Relaxed structures from a DFT study of interstitial H near the interface of GeO2 on Ge(110)

They can include metastable forms and reference structures, such as a clean host or a free molecule. Learned potentials proposed many of the starting structures, and made any amorphous part.

A periodic cell (Ge127H5O71, charge -1), relaxed in r2SCAN:
203
Lattice="11.3532 0 0 0 12.0419 0 -0.2367 0.3268 27.2834" pbc="T T T"
Ge 8.658 6.052 0.378
H 10.161 5.718 0.563
Ge 2.734 2.123 0.725
Ge 7.324 4.007 0.834
Ge 2.55 6.181 0.751
Ge 2.625 9.999 0.844
Ge 8.405 10.102 0.824
Ge 1.353 0.099 0.881
Ge 7.082 0.104 0.937
Ge 1.248 4.087 0.897
Ge 8.658 1.933 0.969
Ge 7.194 7.993 0.983
Ge 1.042 8.099 1.004
Ge 4.264 2.137 2.71
Ge 4.22 6.099 2.692
Ge 5.562 0.056 2.833
Ge 5.752 4.124 2.78
Ge 4.201 10.035 2.813
Ge 9.59 6.08 2.946
Ge 5.711 8.048 2.943
Ge 9.81 10.12 2.863
Ge -0.016 12.067 2.932
Ge 10.005 2.077 2.971
Ge 11.234 4.196 2.959
Ge 11.104 8.036 3.049
Ge 6.997 0.08 4.846
Ge 2.811 2.106 4.759
Ge 2.827 6.093 4.785
Ge 8.444 2.086 4.868
Ge 1.386 4.11 4.875
Ge 7.031 4.109 4.899
Ge 1.362 8.08 4.895
Ge 2.82 10.06 4.86
Ge 8.42 10.125 4.879
Ge 1.441 12.09 4.881
Ge 7.03 8.089 5.012
Ge 8.453 6.099 5.073
Ge 4.178 2.086 6.827
Ge 4.212 6.099 6.844
Ge 5.605 0.085 6.858
Ge 9.894 2.08 6.858
Ge -0.034 4.093 6.896
Ge 5.611 4.078 6.883
Ge -0.044 8.091 6.912
Ge 4.205 10.102 6.89
Ge 9.887 10.104 6.855
Ge -0.033 12.113 6.863
Ge 9.895 6.087 7.014
Ge 5.618 8.107 6.992
Ge 2.761 2.081 8.843
Ge 7.066 12.121 8.829
Ge 8.489 2.087 8.867
Ge 1.365 4.102 8.91
Ge 7.059 4.088 8.88
Ge 2.79 6.101 8.858
Ge 1.362 8.095 8.912
Ge 2.769 10.111 8.877
Ge 8.476 10.102 8.874
Ge 1.346 12.115 8.894
Ge 8.487 6.091 9.007
Ge 7.061 8.088 8.987
Ge 4.209 2.076 10.822
Ge 4.237 10.096 10.837
Ge 5.631 12.113 10.803
Ge 9.906 2.119 10.873
Ge -0.042 4.124 10.933
Ge 5.621 4.083 10.86
Ge 4.207 6.085 10.877
Ge -0.029 8.101 10.94
Ge 9.888 10.086 10.878
Ge -0.069 12.114 10.904
Ge 9.855 6.11 11.045
Ge 5.635 8.09 11.003
Ge 7.153 12.122 12.707
Ge 2.784 2.056 12.816
Ge 8.459 2.124 12.836
Ge 1.368 4.066 12.943
Ge 6.936 4.086 12.923
Ge 2.803 6.087 12.899
Ge 1.46 8.133 12.907
Ge 2.915 10.137 12.869
Ge 8.481 10.065 12.876
Ge 1.412 12.069 12.86
Ge 8.368 6.096 13.043
Ge 6.975 8.133 13.109
Ge 5.865 0.254 14.713
Ge 9.87 1.941 14.824
Ge 4.186 2.018 14.811
Ge -0.03 8.063 14.847
Ge -0.058 11.995 14.811
Ge 11.204 4.002 14.905
Ge 5.443 4.122 14.92
Ge 9.887 10.025 14.86
Ge 4.368 10.363 14.871
Ge 9.904 6.074 14.96
Ge 4.141 6.223 14.972
Ge 5.511 8.239 15.208
O 7.041 0.365 16.094
O 3.068 1.618 16.149
O 6.75 3.95 16.128
H 9.001 10.011 16.107
O 3.125 10.676 16.094
O 2.979 6.194 16.327
O 0.846 4.051 16.389
O 0.812 8.149 16.422
O 0.762 11.925 16.393
O 9.096 6.355 16.536
Ge 8.48 1.23 16.692
Ge 2.455 12.137 16.764
O 6.137 8.126 16.888
H 6.363 11.425 17.193
Ge 2.039 7.295 17.298
O 5.645 10.876 17.578
O 11.153 1.897 17.796
Ge 6.915 3.683 17.845
O 9.226 12.048 17.761
O 8.024 2.358 17.964
Ge 0.25 3.558 17.955
O 2.986 8.532 18.072
Ge 9.151 5.8 18.188
Ge 6.131 9.331 18.19
O 10.254 4.503 18.5
O 2.742 12.248 18.473
O 5.434 3.169 18.617
O 7.565 5.133 18.561
O 1.301 6.331 18.554
Ge 10.426 0.687 18.843
O 7.761 9.278 18.829
O 1.539 3.599 19.114
O 9.502 7.102 19.305
O 3.83 5.266 19.447
O 0.156 11.482 19.405
Ge 2.089 5.173 19.613
O 5.125 9.116 19.601
Ge 3.418 8.879 19.731
Ge 1.836 11.691 19.856
Ge 8.276 8.123 20.03
Ge 4.79 3.934 20.05
O 9.901 1.605 20.214
O 6.916 7.107 20.427
O 2.475 10.174 20.417
O 3.225 7.588 20.874
O 3.667 3.054 21.032
O 6.157 4.369 21.032
O 1.943 0.817 21.141
O 1.513 5.452 21.229
O 7.494 0.732 21.34
O 8.792 8.97 21.47
Ge 6.679 5.906 21.647
O 4.669 0.463 21.65
Ge 8.974 1.595 21.67
Ge 3.338 1.564 21.873
O 8.649 3.25 22.03
Ge 2.021 6.953 21.957
O 0.657 8.038 22.066
O 6.289 10.37 22.207
Ge 6.224 12.118 22.344
O 5.343 6.517 22.599
O 8.095 5.751 22.673
Ge 7.738 9.538 22.768
O 0.072 10.689 22.915
O 9.964 1.065 23.003
Ge 8.622 4.26 23.442
Ge 0.339 9.057 23.442
O 2.876 1.852 23.53
O 2.677 6.522 23.511
O 8.549 10.82 23.602
Ge 10.123 11.544 23.733
O 7.237 8.271 23.831
O 6.344 0.745 23.957
O 10.214 4.442 24.127
Ge 5.76 7.366 24.057
O 10.199 8.58 24.233
O 4.563 3.866 24.348
O 7.441 3.745 24.627
O 4.465 8.426 24.588
O 1.622 8.846 24.638
Ge 3.055 3.078 24.774
O 1.742 4.248 24.762
Ge 1.997 7.14 24.99
H 3.961 12.244 25.052
O 0.235 2.081 25.183
Ge 0.08 3.833 25.217
Ge 5.944 4.437 25.245
O 6.067 6.173 25.281
O 0.376 6.478 25.33
Ge 5.436 12.171 25.345
O 10.506 11.607 25.424
O 5.99 10.515 25.635
Ge 10.354 7.565 25.661
O 8.8 6.846 25.888
Ge 4.783 9.322 26.072
Ge 10.878 0.997 26.387
O 3.215 2.332 26.353
O 3.011 6.804 26.369
O 3.381 10.196 26.633
O 5.928 0.986 26.777
O 9.359 1.805 26.789
O 5.777 4.022 26.921
O 11.11 4.239 26.894
H 9.079 10.474 26.888
O 10.857 8.541 27.045
O 5.474 8.241 27.228

A periodic cell (Ge127H5O71, net moment 1 μB), relaxed in r2SCAN:
203
Lattice="11.3532 0 0 0 12.0419 0 -0.2367 0.3268 27.2834" pbc="T T T"
Ge 2.717 2.124 0.689
Ge 2.595 6.202 0.743
Ge 2.627 10.052 0.838
Ge 8.363 10.093 0.829
Ge 1.314 0.12 0.873
Ge 7.047 0.103 0.93
Ge 7.209 3.983 0.917
Ge 1.282 4.116 0.855
Ge 8.486 6.075 0.861
Ge 8.604 1.946 0.983
Ge 1.111 8.129 1.022
Ge 7.08 8.05 1.104
Ge 4.182 2.114 2.724
Ge 4.192 6.11 2.723
Ge 5.534 0.071 2.837
Ge 5.647 4.085 2.829
Ge 11.319 0.034 2.935
Ge 11.308 4.125 2.936
Ge 9.812 6.077 2.92
Ge 4.119 10.095 2.85
Ge 9.786 10.136 2.854
Ge 9.971 2.076 2.966
Ge 5.588 8.117 3.01
Ge 11.169 8.117 3.048
Ge 6.98 0.084 4.843
Ge 2.773 2.087 4.784
Ge 2.802 6.098 4.803
Ge 1.377 0.059 4.917
Ge 8.429 2.086 4.877
Ge 1.383 4.104 4.905
Ge 7.002 4.094 4.882
Ge 8.424 6.09 4.942
Ge 1.353 8.091 4.939
Ge 2.769 10.095 4.896
Ge 8.408 10.132 4.878
Ge 7.013 8.102 4.991
Ge 4.173 2.087 6.825
Ge 5.597 0.088 6.859
Ge 9.864 2.089 6.874
Ge 5.603 4.087 6.887
Ge 11.289 4.098 6.897
Ge 4.2 6.103 6.85
Ge 9.86 6.092 6.937
Ge 11.277 8.096 6.925
Ge 4.199 10.103 6.889
Ge 9.857 10.108 6.866
Ge 11.275 12.12 6.892
Ge 5.616 8.103 6.991
Ge 2.749 2.087 8.836
Ge 7.05 12.123 8.834
Ge 8.464 2.092 8.878
Ge 1.349 4.107 8.903
Ge 7.04 4.091 8.886
Ge 2.776 6.104 8.861
Ge 1.346 8.095 8.915
Ge 2.759 10.108 8.875
Ge 8.454 10.102 8.883
Ge 1.337 12.116 8.895
Ge 8.467 6.094 8.959
Ge 7.043 8.089 8.991
Ge 4.194 2.08 10.817
Ge 4.222 10.096 10.837
Ge 5.613 12.116 10.803
Ge 9.897 2.12 10.872
Ge -0.052 4.125 10.926
Ge 5.603 4.088 10.864
Ge 4.191 6.088 10.881
Ge -0.041 8.103 10.941
Ge 9.879 10.088 10.877
Ge -0.077 12.114 10.905
Ge 9.845 6.11 11.004
Ge 5.619 8.091 11.005
Ge 7.144 12.125 12.699
Ge 2.77 2.057 12.809
Ge 8.451 2.126 12.834
Ge 1.36 4.069 12.937
Ge 6.929 4.088 12.919
Ge 2.794 6.089 12.904
Ge 1.448 8.132 12.909
Ge 2.903 10.135 12.869
Ge 8.47 10.068 12.873
Ge 1.402 12.068 12.861
Ge 8.363 6.097 13.012
Ge 6.969 8.132 13.102
Ge 5.856 0.258 14.703
Ge 9.867 1.944 14.818
Ge 4.175 2.022 14.801
Ge -0.043 8.065 14.848
Ge -0.069 11.993 14.811
Ge 11.201 4.003 14.9
Ge 5.438 4.121 14.918
Ge 9.898 6.071 14.937
Ge 9.873 10.026 14.859
Ge 4.365 10.363 14.866
Ge 4.139 6.223 14.975
Ge 5.512 8.24 15.203
O 7.038 0.371 16.078
O 3.051 1.622 16.133
O 6.742 3.924 16.125
H 8.982 10.01 16.102
O 3.122 10.678 16.086
O 2.972 6.191 16.324
O 0.847 4.059 16.382
O 0.8 8.144 16.421
O 0.756 11.914 16.39
O 9.063 6.33 16.503
Ge 8.477 1.231 16.681
Ge 2.451 12.14 16.754
O 6.162 8.139 16.874
H 6.361 11.443 17.173
Ge 2.034 7.297 17.292
O 5.649 10.888 17.563
O 9.234 12.041 17.734
O 11.168 1.894 17.78
Ge 6.913 3.668 17.842
Ge 0.251 3.559 17.946
O 8.023 2.344 17.966
O 2.996 8.536 18.049
Ge 9.14 5.79 18.158
Ge 6.147 9.347 18.171
O 10.245 4.496 18.478
O 2.747 12.256 18.461
O 5.438 3.156 18.628
O 7.56 5.121 18.555
O 1.302 6.344 18.56
Ge 10.443 0.669 18.808
O 7.774 9.303 18.824
O 1.524 3.608 19.124
O 9.505 7.1 19.263
O 3.827 5.26 19.448
O 0.167 11.464 19.384
Ge 2.085 5.18 19.614
O 5.141 9.126 19.582
Ge 3.435 8.887 19.703
Ge 1.844 11.685 19.839
Ge 4.787 3.929 20.049
Ge 8.287 8.121 19.996
O 9.924 1.574 20.194
O 6.925 7.103 20.386
O 2.488 10.172 20.404
O 3.251 7.591 20.844
O 3.671 3.047 21.036
O 1.946 0.805 21.133
O 6.139 4.377 21.053
O 1.524 5.473 21.238
O 7.494 0.761 21.334
O 8.808 8.929 21.461
O 4.675 0.446 21.647
Ge 8.999 1.583 21.642
Ge 6.675 5.926 21.62
Ge 3.344 1.549 21.858
Ge 2.066 6.969 21.946
O 8.742 3.262 21.983
O 0.717 8.072 22.096
O 6.312 10.364 22.19
Ge 6.236 12.113 22.331
O 5.374 6.592 22.583
O 8.081 5.746 22.666
Ge 7.764 9.537 22.743
O 0.142 10.758 22.935
O 9.971 1.088 23.003
Ge 8.58 4.231 23.397
Ge 0.444 9.13 23.446
O 2.901 1.84 23.523
O 2.766 6.548 23.488
O 8.588 10.826 23.545
Ge 10.144 11.566 23.727
O 6.363 0.728 23.95
O 7.286 8.311 23.876
Ge 5.815 7.387 24.06
O 10.085 4.518 24.283
O 10.312 8.674 24.287
O 4.523 3.939 24.352
O 7.387 3.701 24.566
O 4.49 8.411 24.618
O 1.736 8.928 24.638
Ge 3.043 3.085 24.745
O 1.706 4.23 24.699
Ge 2.18 7.231 24.97
H 3.968 12.219 25.023
O 0.191 2.097 25.207
Ge 0.065 3.84 25.222
Ge 5.936 4.449 25.234
O 6.176 6.175 25.251
O 0.561 6.56 25.317
Ge 5.441 12.164 25.329
O 10.449 11.629 25.436
H 9.348 5.765 25.47
O 6.014 10.516 25.649
Ge 10.566 7.631 25.666
O 9.134 6.638 25.857
Ge 4.807 9.331 26.095
O 3.204 2.333 26.323
Ge 10.815 1.014 26.404
O 3.116 6.841 26.392
O 3.421 10.23 26.657
O 5.912 0.993 26.764
O 9.325 1.88 26.796
O 5.748 4.057 26.912
O 11.11 4.366 26.873
H 9 10.399 26.866
O 10.854 8.536 27.124
O 5.481 8.217 27.226

A periodic cell (Ge127H5O71, charge -1), relaxed in r2SCAN:
203
Lattice="11.3532 0 0 0 12.0419 0 -0.2367 0.3268 27.2834" pbc="T T T"
Ge 2.704 2.093 0.688
Ge 2.594 6.164 0.744
Ge 1.256 4.093 0.811
Ge 8.559 6.082 0.8
Ge 2.568 9.99 0.803
Ge 1.299 0.086 0.881
Ge 7.072 0.098 0.928
Ge 1.032 8.038 0.933
Ge 8.323 10.043 0.855
Ge 8.584 1.98 1.008
Ge 7.215 4.051 1.011
Ge 7.068 7.973 1.166
Ge 4.144 2.089 2.739
Ge 4.176 6.088 2.74
Ge 5.5 0.044 2.804
Ge 4.059 10.066 2.839
Ge 5.606 4.045 2.854
Ge 11.276 4.115 2.911
Ge 9.755 6.056 2.911
Ge 9.769 10.112 2.858
Ge 11.304 12.052 2.946
Ge 9.96 2.052 2.98
Ge 5.545 8.115 3.024
Ge 11.139 8.081 3.008
Ge 6.948 0.061 4.823
Ge 2.739 2.065 4.792
Ge 2.771 6.083 4.801
Ge 8.402 2.066 4.878
Ge 1.353 4.088 4.886
Ge 6.974 4.077 4.894
Ge 8.4 6.073 4.942
Ge 1.324 8.077 4.908
Ge 2.738 10.081 4.899
Ge 8.383 10.11 4.879
Ge 1.347 12.081 4.934
Ge 6.98 8.084 4.997
Ge 4.149 2.074 6.826
Ge 4.176 6.091 6.848
Ge 9.833 2.075 6.878
Ge 5.58 4.074 6.895
Ge 11.26 4.084 6.883
Ge 9.83 6.08 6.933
Ge 11.251 8.083 6.905
Ge 4.176 10.089 6.889
Ge 9.827 10.094 6.869
Ge 5.575 12.115 6.85
Ge 11.243 12.106 6.901
Ge 5.594 8.091 6.999
Ge 2.727 2.077 8.837
Ge 7.027 12.114 8.83
Ge 8.44 2.084 8.885
Ge 1.325 4.098 8.892
Ge 7.016 4.083 8.892
Ge 2.753 6.096 8.857
Ge 1.322 8.088 8.9
Ge 2.737 10.101 8.875
Ge 8.43 10.092 8.888
Ge 1.312 12.108 8.899
Ge 8.446 6.086 8.959
Ge 7.019 8.079 8.998
Ge 4.172 2.077 10.818
Ge 4.201 10.093 10.841
Ge 5.593 12.113 10.802
Ge 9.876 2.116 10.878
Ge -0.071 4.12 10.921
Ge 5.582 4.085 10.867
Ge 4.169 6.085 10.879
Ge -0.06 8.101 10.932
Ge 9.857 10.085 10.882
Ge 11.257 12.111 10.912
Ge 9.827 6.107 10.998
Ge 5.598 8.087 11.01
Ge 7.125 12.127 12.701
Ge 2.755 2.056 12.813
Ge 8.436 2.127 12.845
Ge 1.342 4.069 12.933
Ge 6.912 4.089 12.919
Ge 2.774 6.09 12.901
Ge 1.432 8.136 12.901
Ge 2.891 10.138 12.878
Ge 8.451 10.069 12.879
Ge 1.385 12.069 12.867
Ge 8.349 6.097 13.007
Ge 6.951 8.131 13.104
Ge 5.85 0.267 14.714
Ge 4.162 2.028 14.806
Ge 9.854 1.954 14.832
Ge -0.054 8.076 14.842
Ge -0.083 12.001 14.819
Ge 11.192 4.011 14.902
Ge 5.423 4.128 14.915
Ge 9.887 6.081 14.927
Ge 9.857 10.034 14.865
Ge 4.355 10.372 14.879
Ge 4.119 6.228 14.97
Ge 5.496 8.241 15.204
O 7.049 0.381 16.077
O 3.033 1.633 16.136
O 6.734 3.939 16.115
H 8.977 10.018 16.115
O 3.111 10.694 16.097
O 2.953 6.197 16.319
O 0.851 4.064 16.376
O 0.796 8.161 16.412
O 0.74 11.918 16.398
O 9.042 6.365 16.482
Ge 8.476 1.247 16.707
Ge 2.432 12.153 16.763
O 6.147 8.125 16.874
H 6.374 11.44 17.153
Ge 2.026 7.311 17.289
O 5.655 10.877 17.517
O 11.167 1.913 17.791
Ge 6.894 3.695 17.836
O 9.227 12.08 17.788
Ge 0.243 3.582 17.943
O 7.999 2.37 17.974
O 3.002 8.542 18.037
Ge 9.123 5.817 18.136
Ge 6.151 9.347 18.159
O 10.216 4.511 18.428
O 2.726 0.239 18.469
O 7.541 5.156 18.532
O 5.411 3.191 18.605
O 1.282 6.364 18.553
O 7.778 9.307 18.804
Ge 10.425 0.735 18.866
O 1.494 3.64 19.142
O 9.506 7.118 19.242
O 3.804 5.277 19.429
O 0.15 11.532 19.449
Ge 2.067 5.212 19.623
O 5.143 9.167 19.57
Ge 3.439 8.908 19.691
Ge 1.842 11.718 19.864
Ge 4.778 3.961 20.042
Ge 8.292 8.135 19.991
O 9.915 1.698 20.215
O 6.931 7.122 20.387
O 2.479 10.185 20.386
O 3.288 7.602 20.82
O 3.677 3.068 21.036
O 6.148 4.405 21.009
O 1.996 0.818 21.167
O 1.524 5.524 21.245
O 7.577 0.681 21.321
O 8.834 8.949 21.438
O 4.744 0.48 21.603
Ge 6.731 5.92 21.618
Ge 8.999 1.631 21.684
Ge 3.406 1.563 21.871
Ge 2.112 7.006 21.952
O 8.525 3.232 22.089
O 0.808 8.154 22.102
O 6.336 10.352 22.196
Ge 6.284 12.103 22.315
O 8.178 5.768 22.595
O 5.439 6.57 22.606
Ge 7.806 9.544 22.74
O 10.037 1.111 22.987
O 0.224 10.81 23.009
Ge 8.716 4.319 23.447
O 3.012 1.827 23.549
O 2.858 6.579 23.467
Ge 0.509 9.167 23.486
O 8.637 10.842 23.517
Ge 10.18 11.601 23.741
O 6.401 0.708 23.938
O 10.407 4.267 23.889
O 7.324 8.327 23.875
Ge 5.857 7.397 24.072
O 10.361 8.688 24.253
O 4.692 3.858 24.389
O 4.532 8.421 24.631
O 7.594 3.845 24.715
O 1.861 4.21 24.74
O 1.791 8.924 24.68
Ge 3.18 3.058 24.791
Ge 2.218 7.211 24.954
H 4.017 12.185 25.023
O 0.602 6.499 25.128
Ge 0.175 3.847 25.154
O 9.178 6.41 25.184
O 0.303 2.096 25.289
Ge 6.055 4.472 25.298
O 6.189 6.212 25.293
Ge 5.49 12.143 25.328
Ge 10.524 7.457 25.495
O 10.399 11.681 25.461
O 6.05 10.499 25.686
H 8.759 6.182 26.043
Ge 4.83 9.319 26.126
Ge 10.814 1.051 26.434
O 3.291 2.295 26.37
O 3.119 6.813 26.394
O 5.988 0.999 26.733
O 3.448 10.236 26.68
O 9.35 1.953 26.835
O -0.214 4.429 26.776
H 8.993 10.325 26.912
O 5.793 4.085 26.965
O 10.779 8.267 27.034
O 5.468 8.199 27.266

A periodic cell (Ge127H5O71, net moment 1 μB), relaxed in r2SCAN:
203
Lattice="11.3532 0 0 0 12.0419 0 -0.2367 0.3268 27.2834" pbc="T T T"
Ge 2.711 2.122 0.665
Ge 2.593 6.192 0.726
Ge 1.252 4.114 0.789
Ge 2.611 10.04 0.815
Ge 8.367 10.105 0.824
Ge 1.315 0.112 0.874
Ge 7.059 0.121 0.904
Ge 7.212 3.991 0.946
Ge 8.429 6.112 0.917
Ge 8.62 1.958 0.974
Ge 1.095 8.107 0.993
Ge 7.048 8.091 1.116
Ge 4.164 2.122 2.713
Ge 4.183 6.108 2.716
Ge 5.524 0.078 2.804
Ge 5.636 4.084 2.84
Ge 4.099 10.102 2.835
Ge 11.32 0.04 2.935
Ge 11.298 4.132 2.897
Ge 9.807 6.093 2.926
Ge 9.784 10.144 2.852
Ge 9.97 2.079 2.965
Ge 5.563 8.126 3.018
Ge 11.17 8.127 3.033
Ge 6.966 0.091 4.821
Ge 2.764 2.094 4.776
Ge 2.794 6.104 4.794
Ge 1.37 0.066 4.919
Ge 8.421 2.09 4.87
Ge 1.372 4.112 4.877
Ge 6.995 4.099 4.886
Ge 8.415 6.097 4.944
Ge 1.349 8.101 4.927
Ge 2.763 10.106 4.89
Ge 8.398 10.14 4.87
Ge 7.003 8.11 4.988
Ge 5.59 0.097 6.846
Ge 4.165 2.096 6.817
Ge 4.192 6.111 6.844
Ge 11.266 0.086 6.89
Ge 9.855 2.096 6.868
Ge 5.596 4.095 6.887
Ge 11.281 4.105 6.877
Ge 9.854 6.101 6.933
Ge 11.271 8.106 6.914
Ge 4.193 10.112 6.883
Ge 9.847 10.117 6.86
Ge 5.609 8.111 6.988
Ge 2.741 2.095 8.83
Ge 7.043 12.133 8.824
Ge 8.458 2.102 8.874
Ge 1.341 4.116 8.888
Ge 7.034 4.1 8.884
Ge 2.768 6.113 8.853
Ge 1.338 8.106 8.906
Ge 2.753 10.118 8.869
Ge 8.446 10.112 8.878
Ge 1.329 12.125 8.892
Ge 8.461 6.103 8.956
Ge 7.036 8.098 8.988
Ge 4.186 2.09 10.811
Ge 4.216 10.106 10.833
Ge 5.606 12.126 10.795
Ge 9.89 2.129 10.868
Ge -0.059 4.134 10.916
Ge 5.595 4.098 10.859
Ge 4.184 6.098 10.874
Ge -0.047 8.114 10.934
Ge 9.871 10.099 10.873
Ge -0.083 12.124 10.902
Ge 9.839 6.12 10.999
Ge 5.612 8.101 11.002
Ge 7.136 12.135 12.695
Ge 2.765 2.068 12.805
Ge 8.444 2.136 12.83
Ge 1.353 4.081 12.928
Ge 6.923 4.099 12.912
Ge 2.787 6.101 12.896
Ge 1.443 8.145 12.902
Ge 2.9 10.147 12.868
Ge 8.463 10.078 12.87
Ge 1.398 12.079 12.857
Ge 8.356 6.109 13.007
Ge 6.96 8.143 13.1
Ge 5.852 0.27 14.704
Ge 4.171 2.034 14.798
Ge 9.858 1.955 14.816
Ge -0.046 8.078 14.842
Ge -0.074 12.007 14.806
Ge 11.192 4.014 14.892
Ge 5.434 4.134 14.91
Ge 9.894 6.085 14.931
Ge 9.868 10.039 14.855
Ge 4.361 10.375 14.87
Ge 4.131 6.233 14.968
Ge 5.506 8.249 15.207
O 7.035 0.386 16.078
O 3.046 1.636 16.129
O 6.745 3.949 16.11
H 8.98 10.027 16.1
O 3.116 10.693 16.087
O 2.958 6.192 16.311
O 0.839 4.068 16.373
O 0.797 8.155 16.415
O 0.749 11.93 16.385
O 9.066 6.357 16.497
Ge 8.473 1.246 16.684
Ge 2.442 12.155 16.751
O 6.16 8.143 16.875
H 6.363 11.446 17.172
Ge 2.029 7.301 17.285
O 5.649 10.889 17.553
O 11.151 1.911 17.777
Ge 6.911 3.695 17.829
O 9.22 12.064 17.754
Ge 0.242 3.574 17.939
O 8.022 2.373 17.958
O 3.004 8.531 18.036
Ge 9.138 5.814 18.153
Ge 6.145 9.351 18.174
O 2.732 0.23 18.459
O 10.24 4.517 18.47
O 7.554 5.149 18.542
O 5.431 3.179 18.601
O 1.294 6.353 18.555
Ge 10.425 0.705 18.828
O 7.769 9.309 18.834
O 1.518 3.616 19.113
O 9.504 7.117 19.265
O 3.82 5.27 19.433
O 0.148 11.498 19.402
Ge 2.08 5.186 19.606
O 5.133 9.139 19.581
Ge 3.427 8.892 19.694
Ge 1.832 11.696 19.837
Ge 4.785 3.943 20.032
Ge 8.286 8.131 20.009
O 9.919 1.634 20.205
O 6.929 7.111 20.41
O 2.465 10.171 20.382
O 3.247 7.6 20.838
O 3.677 3.046 21.016
O 6.143 4.383 21.025
O 1.961 0.802 21.143
O 1.53 5.47 21.234
O 7.547 0.637 21.298
O 8.809 8.937 21.474
O 4.705 0.444 21.585
Ge 8.978 1.57 21.648
Ge 6.699 5.909 21.627
Ge 3.376 1.543 21.837
Ge 2.067 6.968 21.942
O 8.554 3.196 22.039
O 0.706 8.052 22.098
O 6.293 10.325 22.216
Ge 6.245 12.079 22.295
O 5.391 6.556 22.597
O 8.116 5.734 22.657
Ge 7.759 9.518 22.764
O 9.973 1.072 22.996
O 0.098 10.714 22.953
Ge 8.644 4.24 23.419
O 2.973 1.816 23.515
O 2.794 6.559 23.475
Ge 0.4 9.087 23.459
O 8.571 10.799 23.592
Ge 10.121 11.557 23.738
O 6.374 0.727 23.902
O 7.288 8.284 23.893
O 10.285 4.38 24.02
Ge 5.804 7.376 24.065
O 10.272 8.58 24.286
O 4.639 3.868 24.352
O 4.483 8.419 24.608
O 1.707 8.919 24.642
Ge 3.136 3.052 24.744
O 7.53 3.785 24.699
O 1.804 4.197 24.699
Ge 2.203 7.235 24.959
H 3.994 12.222 25.011
Ge 0.142 3.794 25.132
O 0.27 2.052 25.217
Ge 6.004 4.457 25.267
O 6.134 6.194 25.289
O 0.605 6.513 25.28
Ge 5.47 12.17 25.297
O 10.431 11.628 25.446
Ge 10.565 7.517 25.639
O 6.021 10.518 25.636
O 9.215 6.406 25.823
H 9.619 5.566 26.108
Ge 4.799 9.348 26.08
O 3.258 2.309 26.332
Ge 10.831 1.008 26.405
O 3.13 6.859 26.391
O 3.413 10.252 26.637
O 5.977 1.014 26.71
O 9.359 1.909 26.794
O 11.099 4.374 26.764
O 5.757 4.068 26.939
H 9.005 10.372 26.863
O 10.837 8.442 27.097
O 5.457 8.249 27.236
